RPBE run on H interstitial at the Σ3 (112)[11̄0] symmetric tilt grain boundary in CsCl-type RhAl, one solute atom per 0.87 nm² (remark: not checked against measurements) finished: segregation energy from an interstitial site in bulk RhAl (negative if bound) (most stable site) = -0.93 eV
r2SCAN meta-GGA run on interstitial N at the coincidence interface of RhAl(110) with O-terminated α-quartz SiO2(0001), one solute atom per 1.25 nm², matched at 10:6 surface cells, rotated by 0°, SiO2 strained by 0.9% and -1.1% (remark: not checked against measurements; an idealized interface, with no sites tried inside the SiO2; the partner has distorted) finished: segregation energy from an interstitial site in bulk RhAl (negative if bound) (most stable site) = -3.23 eV